W3MoO12 (I4mm), at 9 GPa | mTASK (remark: doubtful) | me*: 0.27 m₀
CoPtFe6 (P-6m2) | EAM (force field) (remark: not the ground state) | volume: 12 Å^3/atom
sodium titanium disulfide (NaTiS2) (#164) | revTPSS | calculated energy band gap: 0.0 eV
indium digermanate (In2Ge2O7) (#12), at 9 GPa | hybrid DFT (HSE06) | calculated lowest direct bandgap: 4.355 eV | direction-averaged hole mass mh (harmonic mean): 1.732 m₀; vs measured: In2Ge2O7 (C2/m) at ambient pressure: band gap = 4.43 eV
MgTiAg4 (#65), +1.5% uniaxial strain along [100], other dimensions held | vdW-DF-cx | average DOS within approximately ±0.2 eV of the Fermi level: 0.505 states/eV per atom
Zn3SeTe2 (#21), +1.5% biaxial strain in the (001) plane | hybrid DFT (HSE06) | volume: 25 Å^3/atom
MoW3Te8 (P-1) | r²SCAN+D3(BJ) | ΔHf: -0.2 eV/atom
Mg5SSe4 (#71) | DFT-LDA | calculated energy band gap: 1.7 eV
Ni5Sn (#65) | DFT (PBEsol) | average DOS within approximately ±0.2 eV of the Fermi level: 1.408 states/eV per atom
CaPt2Au4 (#139), +1.2% uniaxial strain along [110] | DFT (r2SCAN) | a-axis lattice constant: 6.927 Å | c-axis lattice parameter: 5.437 Å | density ρ: 15.51 g/cm^3 | average nearest-neighbor distance: 2.790 Å | minimum first-shell distance around Pt: 2.719 Å | maximum distance from Pt to its first-shell neighbors: 2.857 Å
Ba2CdSeO6 (#225) | DFT (PBEsol) | calculated energy band gap: 0.0 eV
CoNi2Al3 (#123), on the lattice of CoNi2Ga3 | DFT (r2SCAN) | average nearest-neighbor distance: 2.479 Å | d_avg (Al site to first-shell neighbours): 2.564 Å
Sr2ZrPbO6 (Pmma) | TM | me*: 0.40 m₀
RhPdIn2 (Fm-3m) | vdW-DF-cx | average DOS within approximately ±0.2 eV of the Fermi level: 0.527 states/eV per atom | mean carrier speed at the Fermi energy: 6.619 10⁵ m/s
CaSnS2 (P4/nmm), started as P21/m | DFT (PBEsol) | polycrystalline shear modulus in the Voigt-Reuss-Hill approximation: 31.99 GPa | E_VRH: 81.49 GPa | elastic stiffness c11: 108.9 GPa | elastic stiffness c12: 55.37 GPa | elastic stiffness c13: 19.53 GPa
BaZn2Bi2 (#139), +1% uniaxial strain along [110] | DFT (r2SCAN) | average DOS within approximately ±0.2 eV of the Fermi level: 0.235 states/eV per atom